| Formula | Case | Functional | Remark | Result |
|---|---|---|---|---|
| tetragonal (P42/nmc) HfO2 doped with Sn on 3.12% of the cation sites, plus uncompensated vacancies on 3.12% of the O sites | stress-free, one quasi-random Hf31SnO62 cell | HSE06 on r2SCAN+rVV10 geometries | not checked against measurements | calculated energy band gap (counting any defect levels) 2.62 eV |
| titanium-doped tetragonal-phase HfO2 (P42/nmc), doping level 6.25% of cation sites | clamped to the polar phase's (111) plane at +2% biaxial strain, in its own lowest orientation, one quasi-random Hf30Ti2O64 cell | HSE06 on r2SCAN+rVV10 geometries | not checked against measurements; the tetragonal cell is distorted, and is tetragonal only on average | calculated energy band gap (counting any defect levels) 4.98 eV |
| Gd-doped zinc-blende Al0.67Sc0.33N (2.08% of cations replaced) | stress-free, one quasi-random Al31Sc16GdN48 cell | PBEsol | the same calculation in HSE06 missed its lab check; 4f levels left out | calculated energy band gap (counting any defect levels) 2.61 eV |
| Lu,Nb:Hf0.5Zr0.5O2, orthorhombic Pbcn, 12.5% Lu + 12.5% Nb on cation sites | stress-free, one quasi-random Hf12Zr12Lu4Nb4O64 cell | HSE06 on r2SCAN+rVV10 geometries | not checked against measurements | calculated energy band gap (counting any defect levels) 5.15 eV |
| BaTiO3 perovskite (2 Ga_Ti + 1 O vacancy per 8 f.u.) | lowest arrangement found, stress-free, space group P4mm | DD-PBE0 on r2SCAN+rVV10 geometries | not checked against measurements | calculated energy band gap 3.77 eV |
| tetragonal (P42/nmc) HfO2 with Al on 6.25% of the cation sites, compensating vacancies on 1.56% of the O sites and uncompensated vacancies on 1.56% of the O sites | stress-free, one quasi-random Hf30Al2O62 cell | r²SCAN | not checked against measurements; the tetragonal cell is distorted, and is tetragonal only on average | calculated energy band gap (counting any defect levels) 1.95 eV |
| antipolar orthorhombic (Pbca) Hf0.5Zr0.5O2 with Ge on 6.25% of the cation sites | clamped to the polar phase's (001) plane at +2% biaxial strain, in its own lowest orientation, one quasi-random Hf15Zr15Ge2O64 cell | r²SCAN | not checked against measurements | calculated energy band gap (counting any defect levels) 3.77 eV |
| wurtzite AlN alloyed with Dy at 4.17% of the cation sites | stress-free, one quasi-random Al46Dy2N48 cell | HSE06 | this method missed its lab check; 4f levels left out | calculated energy band gap (counting any defect levels) 5.36 eV |
| polar orthorhombic (Pca21) Hf0.5Zr0.5O2 with Y on 6.25% of the cation sites and compensating vacancies on 1.56% of the O sites | (001) film at -1% biaxial strain, one quasi-random Hf15Zr15Y2O63 cell, uniform polarization reversal with the polar and spacer layers swapping roles | HSE06 on r2SCAN+rVV10 geometries | - | calculated energy band gap (at the transition state) 5.20 eV |
| 180° DW on (10-10) in wurtzite-type LiI | the zigzag inversion boundary IDB*, at +3% biaxial strain across the polar axis | r2SCAN+rVV10 | not checked against measurements; small changes of the gap are unreliable | calculated energy band gap (of a single domain, on the supercell's k-mesh) 4.79 eV; calculated energy band gap (with the walls, on the supercell's k-mesh) 4.77 eV; VBM position relative to the single-domain VBM 0.02 eV; conduction band minimum relative to that of a single domain 0.00 eV |
| Hf0.5Zr0.5O2 in the tetragonal P42/nmc phase | clamped to the polar phase's (001) plane at -2% biaxial strain, in its own lowest orientation, one quasi-random Hf16Zr16O64 cell | HSE06 on r2SCAN+rVV10 geometries | not checked against measurements | calculated energy band gap 5.85 eV |
| GaN in the flat-layer P6_3/mmc-type hexagonal structure (planarity imposed), 33.3% of cation sites occupied by La | clamped to the wurtzite phase's (0001) plane at 0% biaxial strain, one quasi-random Ga32La16N48 cell | PBEsol | the same calculation in HSE06 missed its lab check | calculated energy band gap (counting any defect levels) 0.80 eV |
| Sr-doped polar orthorhombic ZrO2 (Pca2₁) with Sr on 6.25% of cation sites and charge-compensating vacancies on 3.12% of O sites | (001) film at 0% biaxial strain, one quasi-random Zr30Sr2O62 cell | r2SCAN+rVV10 | not checked against measurements | calculated energy band gap (counting any defect levels) 3.94 eV |
| tetragonal P42/nmc Hf0.5Zr0.5O2 with Sb substituting 6.25% of the cation sites and charge-compensating vacancies on 1.56% of the O sites | stress-free, one quasi-random Hf15Zr15Sb2O63 cell | r²SCAN | not checked against measurements; the tetragonal cell is distorted, and is tetragonal only on average | calculated energy band gap (counting any defect levels) 3.30 eV |
| wurtzite Al0.67Sc0.33N with 12.5% Mg on the cation sublattice compensated by V_N on 4.17% of N sites | stress-free, one quasi-random Al26Sc16Mg6N46 cell | r2SCAN+rVV10 | the same calculation in HSE06 missed its lab check | calculated energy band gap (counting any defect levels) 1.63 eV |
| hexagonal wurtzite Al0.67Sc0.33N with 8.33% anion-site P doping | stress-free, one quasi-random Al32Sc16P4N44 cell | HSE06 | this method missed its lab check | calculated energy band gap (counting any defect levels) 2.91 eV |
| polar orthorhombic HfO2 (space group Pca2_1) with 3.12% of the cations replaced by Gd and 3.12% by Nb | stress-free, one quasi-random Hf30GdNbO64 cell, uniform polarization reversal through the tetragonal structure | HSE06 on r2SCAN+rVV10 geometries | 4f levels left out | calculated energy band gap (at the transition state) 4.92 eV |
| a (100) superlattice of rutile TiO2 and ZrO2 | 5 and 1 cation planes in turn, stress-free, space group P2 | r2SCAN+rVV10 | not checked against measurements; the rutile cell can't hold a distortion that may lower it | calculated energy band gap 2.37 eV |
| wurtzite Al0.75Sc0.25N alloyed with Lu at 8.33% of the cation sites | stress-free, one quasi-random Al32Sc12Lu4N48 cell, uniform polarization reversal through the layered hexagonal structure | HSE06 on r2SCAN+rVV10 geometries | - | calculated energy band gap (at the transition state) 2.90 eV |
| anatase TiO2:Al,Li (1 Al replacing Ti, 1 interstitial Li, 16-formula-unit cell) | lowest arrangement found, stress-free, space group C2 | HSE06 on r2SCAN+rVV10 geometries | not checked against measurements | calculated energy band gap 3.68 eV |
| rutile TiO2 with 2 Zn for Ti and 4 Ta for Ti in 12 formula units | lowest arrangement found, stress-free, space group Cmm2 | HSE06 on r2SCAN+rVV10 geometries | not checked against measurements | calculated energy band gap 3.93 eV |
| hexagonal wurtzite ZnO | (0001) film at 0% biaxial strain | G0W0@r2SCAN on r2SCAN+rVV10 geometries | the same calculation in HSE06 missed its lab check; an electronic state is unsure | calculated energy band gap 3.09 eV |
| wurtzite Ga0.75Sc0.25N alloyed with La at 2.08% of the cation sites | stress-free, one quasi-random Ga35Sc12LaN48 cell | r2SCAN+rVV10 | the same calculation in HSE06 missed its lab check | calculated energy band gap (counting any defect levels) 2.72 eV |
| Gd/Ta co-doped tetragonal ZrO2 (P42/nmc) with 3.12% Gd and 3.12% Ta on the cation sites | stress-free, one quasi-random Zr30GdTaO64 cell | HSE06 | not checked against measurements; 4f levels left out | calculated energy band gap (counting any defect levels) 5.64 eV |
| two-dimensional NbOCl2 monolayer with the NbOI2-type lattice | at +4% strain along the metal-oxygen chain axis with the other axis held, relaxed from a polar start | LDA | not checked against measurements | calculated energy band gap 0.97 eV |
| perovskite SrTiO3 with 1 Zr for Ti in 4 formula units | (110) film at 0% biaxial strain, space group P1 | DD-PBE0 on r2SCAN+rVV10 geometries | not checked against measurements; for one orientation of the dopants | calculated energy band gap 3.94 eV |
| Zr-doped wurtzite Al0.75Sc0.25N with Zr on 12.5% of cation sites and charge-compensating vacancies on 4.17% of cation sites | stress-free, one quasi-random Al28Sc12Zr6N48 cell | HSE06 on r2SCAN+rVV10 geometries | this method missed its lab check | calculated energy band gap (counting any defect levels) 3.59 eV |
| wurtzite AlN with Sc on 50% of the cation sites, with the dopants filling whole columns along c | stress-free, Al24Sc24N48 cell | LDA | the same calculation in HSE06 missed its lab check | calculated energy band gap (counting any defect levels) 1.34 eV |
| antipolar orthorhombic Pbca ZrO2 with a magnesium cation fraction of 3.12% and a compensating oxygen-vacancy concentration of 1.56% of O sites | clamped to the polar phase's (111) plane at +2% biaxial strain, in its own lowest orientation, one quasi-random Zr31MgO63 cell | HSE06 on r2SCAN+rVV10 geometries | not checked against measurements | calculated energy band gap (counting any defect levels) 5.13 eV |
| antipolar orthorhombic Pbca ZrO2 with a samarium cation fraction of 12.5% and a compensating oxygen-vacancy concentration of 3.12% of O sites | stress-free, one quasi-random Zr28Sm4O62 cell | r²SCAN | not checked against measurements; 4f levels left out | calculated energy band gap (counting any defect levels) 4.14 eV |
| Ca-doped polar orthorhombic Hf0.5Zr0.5O2 (Pca2₁) with Ca on 3.12% of cation sites and charge-compensating vacancies on 1.56% of O sites | (111) film at 0% biaxial strain, one quasi-random Zr16Hf15CaO63 cell, uniform polarization reversal through the tetragonal structure | HSE06 on r2SCAN+rVV10 geometries | - | calculated energy band gap (at the transition state) 5.50 eV |
| anatase TiO2 with 3 Sc for Ti and 1 interstitial Sc in 16 formula units | lowest arrangement found, stress-free, space group P1 | LDA | not checked against measurements | calculated energy band gap 2.12 eV |